First-principles data

Ti₂Ni₃Cu (space group P-3m1); PET-OMat-S (machine-learned potential); bulk modulus B 165 GPa